First-principles data

compound; case; functional; remark; formation energy relative to the bulk [eV]
Al surface vacancy at the fcc Al (110) surface; surface reconstruction not considered; RPBE; "not checked against measurements; this ideal face wouldn't be stable in equilibrium"; 0.04